Relaxed structures from a DFT study of these cases:
- solid Gd(thd)3(bipy); molecular crystal, hypothetical packing copied from the Dy analogue
- gaseous Gd(thd)3(bipy); hypothetical packing copied from the Dy analogue

They can include metastable forms, forms that only their symmetry keeps from distorting, and reference structures, such as a clean host or a free molecule. Many lattices were held, and may come from another functional.

The crystal (GdC43H65N2O6), relaxed in rev-vdW-DF2 with the lattice free:
{"group": "P-1", "cell": {"a": 10.96, "b": 12.304, "c": 17.281, "alpha": 76.56, "beta": 85.89, "gamma": 69.93}, "sites": [["C", "2i", 0.0001, 0.6525, 0.3736], ["C", "2i", 0.0218, 0.8973, 0.1542], ["C", "2i", 0.0265, 0.2556, 0.3106], ["C", "2i", 0.0292, 0.3921, 0.0858], ["C", "2i", 0.0412, 0.3252, 0.0284], ["C", "2i", 0.0643, 0.7055, 0.9867], ["C", "2i", 0.0913, 0.7686, 0.6776], ["C", "2i", 0.112, 0.5909, 0.506], ["C", "2i", 0.1164, 0.7793, 0.4112], ["C", "2i", 0.1184, 0.6516, 0.4176], ["C", "2i", 0.1248, 0.0613, 0.862], ["C", "2i", 0.1251, 0.2798, 0.605], ["C", "2i", 0.1361, 0.4296, 0.105], ["C", "2i", 0.1561, 0.1511, 0.3221], ["C", "2i", 0.1569, 0.983, 0.9464], ["C", "2i", 0.1618, 0.0751, 0.2616], ["C", "2i", 0.1638, 0.075, 0.4074], ["C", "2i", 0.1707, 0.1686, 0.8539], ["C", "2i", 0.1786, 0.6696, 0.9443], ["C", "2i", 0.1839, 0.601, 0.8895], ["C", "2i", 0.1952, 0.9895, 0.8001], ["C", "2i", 0.1989, 0.5431, 0.1735], ["C", "2i", 0.2148, 0.6807, 0.687], ["C", "2i", 0.2414, 0.2806, 0.6336], ["C", "2i", 0.2454, 0.5817, 0.3825], ["C", "2i", 0.2601, 0.392, 0.0719], ["C", "2i", 0.2697, 0.1991, 0.3079], ["C", "2i", 0.3037, 0.1481, 0.8667], ["C", "2i", 0.3115, 0.8418, 0.6176], ["C", "2i", 0.324, 0.5105, 0.1426], ["C", "2i", 0.3383, 0.7138, 0.665], ["C", "2i", 0.3552, 0.4327, 0.0915], ["C", "2i", 0.3575, 0.2377, 0.8633], ["C", "2i", 0.3654, 0.1711, 0.5263], ["C", "2i", 0.3741, 0.2148, 0.601], ["C", "2i", 0.41, 0.6951, 0.7431], ["C", "2i", 0.4172, 0.9271, 0.1077], ["C", "2i", 0.4258, 0.6275, 0.616], ["C", "2i", 0.4414, 0.7309, 0.1994], ["C", "2i", 0.4436, 0.107, 0.6672], ["C", "2i", 0.4523, 0.3004, 0.5825], ["C", "2i", 0.4773, 0.7439, 0.053], ["C", "2i", 0.4949, 0.7938, 0.1237], ["Gd", "2i", 0.1071, 0.4515, 0.7646], ["H", "2i", 0.0233, 0.6383, 0.5351], ["H", "2i", 0.0301, 0.8324, 0.4392], ["H", "2i", 0.0464, 0.8406, 0.2143], ["H", "2i", 0.0521, 0.9752, 0.1493], ["H", "2i", 0.0568, 0.7544, 0.0331], ["H", "2i", 0.0792, 0.8458, 0.1117], ["H", "2i", 0.0818, 0.0387, 0.2703], ["H", "2i", 0.0853, 0.8609, 0.6568], ["H", "2i", 0.0884, 0.033, 0.4181], ["H", "2i", 0.1141, 0.0341, 0.9921], ["H", "2i", 0.1148, 0.499, 0.5121], ["H", "2i", 0.1174, 0.9101, 0.9543], ["H", "2i", 0.1185, 0.8257, 0.3485], ["H", "2i", 0.1296, 0.2999, 0.9937], ["H", "2i", 0.1309, 0.2311, 0.559], ["H", "2i", 0.1519, 0.1296, 0.4515], ["H", "2i", 0.1555, 0.1281, 0.2], ["H", "2i", 0.1603, 0.9142, 0.8038], ["H", "2i", 0.1696, 0.6021, 0.2149], ["H", "2i", 0.1754, 0.0457, 0.7394], ["H", "2i", 0.1961, 0.5879, 0.539], ["H", "2i", 0.2028, 0.7769, 0.4415], ["H", "2i", 0.2474, 0.4918, 0.3819], ["H", "2i", 0.2542, 0.9999, 0.2682], ["H", "2i", 0.255, 0.9075, 0.6518], ["H", "2i", 0.2586, 0.859, 0.5616], ["H", "2i", 0.2588, 0.6261, 0.3208], ["H", "2i", 0.2593, 0.0039, 0.418], ["H", "2i", 0.2624, 0.9443, 0.9571], ["H", "2i", 0.2634, 0.692, 0.9543], ["H", "2i", 0.2641, 0.2595, 0.3471], ["H", "2i", 0.269, 0.2496, 0.2461], ["H", "2i", 0.2719, 0.5672, 0.8561], ["H", "2i", 0.2819, 0.3327, 0.0309], ["H", "2i", 0.3012, 0.954, 0.8096], ["H", "2i", 0.313, 0.9407, 0.1022], ["H", "2i", 0.3137, 0.2447, 0.4774], ["H", "2i", 0.316, 0.1046, 0.5379], ["H", "2i", 0.3285, 0.5744, 0.4181], ["H", "2i", 0.34, 0.7394, 0.1889], ["H", "2i", 0.3517, 0.7553, 0.7805], ["H", "2i", 0.3627, 0.1252, 0.319], ["H", "2i", 0.3683, 0.0562, 0.8803], ["H", "2i", 0.3741, 0.7548, 0.0465], ["H", "2i", 0.379, 0.6382, 0.5591], ["H", "2i", 0.395, 0.5451, 0.1593], ["H", "2i", 0.3981, 0.0379, 0.6753], ["H", "2i", 0.4046, 0.8571, 0.6023], ["H", "2i", 0.406, 0.377, 0.5338], ["H", "2i", 0.4276, 0.9666, 0.1569], ["H", "2i", 0.4309, 0.6029, 0.7767], ["H", "2i", 0.4397, 0.133, 0.7242], ["H", "2i", 0.4418, 0.7711, 0.2499], ["H", "2i", 0.4463, 0.9765, 0.052], ["H", "2i", 0.4467, 0.5351, 0.6489], ["H", "2i", 0.4488, 0.7459, 0.4362], ["H", "2i", 0.4527, 0.4038, 0.0668], ["H", "2i", 0.454, 0.9318, 0.349], ["H", "2i", 0.4584, 0.3345, 0.6349], ["H", "2i", 0.4641, 0.1281, 0.5057], ["H", "2i", 0.465, 0.3513, 0.9371], ["H", "2i", 0.482, 0.355, 0.3973], ["H", "2i", 0.4915, 0.2091, 0.0032], ["H", "2i", 0.4969, 0.2888, 0.2698], ["H", "2i", 0.4988, 0.3636, 0.7835], ["N", "2i", 0.0831, 0.5705, 0.8746], ["N", "2i", 0.1073, 0.5033, 0.1557], ["O", "2i", 0.021, 0.588, 0.3225], ["O", "2i", 0.0331, 0.3598, 0.2919], ["O", "2i", 0.0847, 0.2713, 0.836], ["O", "2i", 0.2343, 0.5699, 0.7151], ["O", "2i", 0.2468, 0.335, 0.6873], ["O", "2i", 0.2914, 0.3489, 0.8493]]}

A free molecule (43 C, 1 Gd, 65 H, 2 N and 6 O atoms), relaxed in rev-vdW-DF2:
117
pbc="F F F"
H 2.441 -6.061 1.775
H 1.363 -1.082 6.573
H 2.205 -5.314 -0.623
H 0.678 1.167 5.658
H 2.029 -4.419 3.59
H 1.784 -2.944 4.987
H -2.658 -4.106 -0.327
H -2.508 3.744 -0.609
H 3.873 2.399 -1.428
H 1.523 -2.93 -1.062
H 0.441 1.412 3.164
H -2.735 -4.808 -3.795
H -3.616 -4.193 -2.378
H -2.223 -5.292 -2.163
H -1.589 -1.249 -3.613
H -3.242 -1.804 -3.237
H -2.382 -2.477 -4.65
H -0.409 -4.021 -4.339
H 0.135 -4.489 -2.707
H 0.397 -2.817 -3.292
H -3.06 -3.091 4.38
H -2.859 -1.554 3.485
H -1.443 -2.562 3.833
H -1.113 -4.789 2.605
H -2.373 -5.397 1.503
H -2.699 -5.293 3.253
H -4.789 -3.856 2.773
H -4.456 -3.961 1.025
H -4.631 -2.368 1.801
H -2.472 1.507 -3.709
H -0.745 1.071 -3.794
H -1.412 2.314 -4.9
H 0.392 3.886 -4.157
H 1.047 2.725 -2.957
H 0.556 4.359 -2.444
H -1.884 4.989 -2.313
H -3.149 3.833 -2.821
H -2.061 4.56 -4.028
H -1.582 2.316 3.593
H -2.741 3.61 4.005
H -1.315 3.98 2.995
H -4.536 1.522 1.417
H -4.583 2.09 3.109
H -3.384 0.856 2.605
H -4.309 3.94 0.638
H -2.983 4.964 1.259
H -4.32 4.483 2.33
H 2.922 4.578 -1.065
H 2.804 5.639 0.366
H 1.415 4.622 -0.114
H 5.048 3.549 -0.036
H 4.878 4.544 1.429
H 4.968 2.766 1.561
H 2.762 4.676 2.685
H 2.779 2.908 2.947
H 1.344 3.683 2.237
H 5.382 1.331 -2.708
H 4.053 2.08 -3.64
H 5.007 0.757 -4.349
H 3.661 -1.994 -2.195
H 5.142 -1.065 -1.838
H 4.809 -1.599 -3.509
H 2.921 -0.582 -4.833
H 1.947 0.755 -4.159
H 1.742 -0.893 -3.518
O -0.673 -1.627 -1.301
O -1.35 -1.588 1.384
O -0.374 1.318 -1.35
O -1.271 1.3 1.265
O 1.686 1.538 0.907
O 2.065 -0.365 -1.084
C 2.157 -5.035 1.532
C 1.244 -0.925 5.499
C 2.025 -4.628 0.207
C 0.865 0.319 4.998
C 1.924 -4.114 2.55
C 1.477 -1.97 4.609
C -2.049 -3.215 -0.197
C -1.893 2.875 -0.402
C 3.144 1.746 -0.955
C 1.647 -3.309 -0.045
C 0.729 0.462 3.618
C 1.555 -2.803 2.217
C 1.313 -1.75 3.235
C -1.442 -2.652 -1.332
C -1.982 -2.654 1.1
C -1.115 2.35 -1.457
C -1.953 2.315 0.888
C 2.578 2.181 0.265
C 2.88 0.505 -1.557
N 1.411 -2.423 0.93
N 0.938 -0.544 2.76
C -2.616 -4.453 -2.759
C -2.256 -2.122 -3.614
C -0.3 -3.667 -3.301
C -2.51 -2.594 3.565
C -2.198 -4.794 2.407
C -4.24 -3.389 1.938
C -1.457 1.904 -3.878
C 0.309 3.524 -3.119
C -2.113 4.161 -3.002
C -2.082 3.218 3.213
C -3.915 1.767 2.294
C -3.668 4.139 1.511
C 2.515 4.658 -0.046
C 4.572 3.597 0.954
C 2.443 3.707 2.268
C 4.56 1.129 -3.412
C 4.345 -1.225 -2.583
C 2.479 -0.177 -3.908
C -1.671 -3.247 -2.738
C -2.732 -3.357 2.254
C -1.118 3.005 -2.854
C -2.908 2.885 1.957
C 3.037 3.529 0.865
C 3.583 0.084 -2.863
Gd 0.218 -0.193 0.298

A free molecule (43 C, 1 Gd, 65 H, 2 N and 6 O atoms), relaxed in rev-vdW-DF2:
117
pbc="F F F"
H -6.37 -0.97 -2.086
H -1.521 -5.926 -3.032
H -5.477 1.283 -1.387
H 0.812 -5.305 -2.3
H -4.783 -2.861 -2.352
H -3.334 -4.244 -2.82
H -3.799 -0.125 3.053
H 3.898 -0.247 2.264
H 2.167 2.326 -3.577
H -3.006 1.5 -0.954
H 1.19 -2.994 -1.378
H -3.609 1.634 4.481
H -4.863 1.824 3.221
H -4.197 3.254 4.04
H -0.805 3.165 2.456
H -1.211 2.432 4.03
H -1.854 4.045 3.613
H -3.619 4.302 1.825
H -4.273 2.876 0.977
H -2.596 3.417 0.656
H -1.637 -4.026 1.865
H -2.883 -3.885 0.612
H -3.222 -4.826 2.092
H -4.976 -2.456 1.03
H -5.251 -1.726 2.631
H -5.297 -3.497 2.445
H -3.516 -3.709 4.302
H -3.45 -1.934 4.458
H -1.959 -2.853 4.132
H 2.02 2.983 3.029
H 1.475 3.455 1.398
H 2.869 4.289 2.156
H 4.259 3.786 0.123
H 2.917 2.886 -0.659
H 4.504 2.106 -0.43
H 5.282 1.426 1.879
H 4.268 1.76 3.313
H 5.048 3.097 2.436
H 2.113 -4.008 0.483
H 3.405 -4.769 1.453
H 3.811 -3.483 0.282
H 0.794 -3.367 2.539
H 1.592 -2.532 3.899
H 2.024 -4.224 3.524
H 4.052 -1.883 3.729
H 4.98 -2.254 2.247
H 4.461 -3.567 3.331
H 2.216 -2.067 -3.873
H 3.699 -1.777 -4.832
H 2.198 -0.885 -5.21
H 3.523 -1.567 -1.733
H 4.995 -1.276 -2.715
H 4.414 -0.038 -1.564
H 4.968 0.398 -4.562
H 4.369 1.682 -3.484
H 3.499 1.299 -4.996
H 0.964 3.929 -4.69
H 1.932 4.489 -3.296
H 0.559 5.458 -3.874
H -2.169 3.203 -2.688
H -1.474 3.181 -4.33
H -1.801 4.741 -3.525
H -0.432 5.475 -1.537
H 0.946 4.494 -0.965
H -0.717 3.922 -0.686
O -1.464 1.17 1.078
O -1.592 -1.595 1.065
O 1.447 1.133 0.509
O 1.273 -1.614 0.764
O 1.301 -0.488 -2.051
O -0.486 1.608 -1.718
C -5.304 -0.821 -1.901
C -1.306 -4.939 -2.619
C -4.816 0.424 -1.512
C -0.017 -4.6 -2.217
C -4.414 -1.881 -2.051
C -2.324 -3.997 -2.494
C -2.99 -0.149 2.327
C 2.989 -0.245 1.674
C 1.54 1.693 -2.959
C -3.449 0.552 -1.27
C 0.201 -3.322 -1.703
C -3.051 -1.671 -1.801
C -2.029 -2.736 -1.958
C -2.398 1.068 1.95
C -2.559 -1.417 1.87
C 2.526 0.991 1.174
C 2.334 -1.473 1.467
C 1.948 0.359 -2.756
C 0.344 2.243 -2.455
N -2.591 -0.466 -1.403
N -0.776 -2.418 -1.571
C -3.941 2.26 3.638
C -1.6 3.052 3.206
C -3.364 3.303 1.435
C -2.72 -3.927 1.7
C -4.789 -2.577 2.11
C -3.037 -2.795 3.913
C 2.36 3.319 2.035
C 3.776 2.799 0.023
C 4.547 2.124 2.311
C 3.057 -3.82 1.013
C 1.744 -3.254 3.08
C 4.161 -2.599 2.899
C 2.809 -1.299 -4.391
C 4.094 -0.808 -2.285
C 4.057 0.864 -4.153
C 0.913 4.427 -3.709
C -1.46 3.706 -3.361
C -0.065 4.444 -1.401
C -2.848 2.405 2.574
C -3.278 -2.68 2.395
C 3.321 2.293 1.407
C 2.852 -2.771 2.121
C 3.234 -0.192 -3.407
C -0.045 3.706 -2.755
Gd -0.238 -0.226 -0.313
